Simulation summary

Calculations on RbCo2As2 (I4/mmm) with r²SCAN yield a mean atomic volume of 20.2 Å^3/atom.

Calculations on FrMoBr₆ (C2/c, No. 15) with r2SCAN+U+rVV10 yield a mean atomic volume of 32.4 Å^3/atom.

With r²SCAN, we obtain for WPd₂ (I4/mmm, No. 139) a mean atomic volume of 15.0 Å^3/atom.

Calculations on Y₂Cu₃AlGe₄ (P4̄m2, No. 115) with r²SCAN yield a mean atomic volume of 17.3 Å^3/atom.

Calculations on Hf2ZrSe (Cmcm) with r²SCAN yield a mean atomic volume of 20.2 Å^3/atom.

Calculations on La₃BiTe₂ (P3̄m1, No. 164) with r2SCAN+rVV10 yield a mean atomic volume of 34.6 Å^3/atom.

Calculations on Hf₂CAs (R3m, No. 160) with r²SCAN yield a mean atomic volume of 15.9 Å^3/atom.

Calculations on Zr₄TiZn₃ (P4/mmm, No. 123) with r²SCAN yield a mean atomic volume of 19.0 Å^3/atom.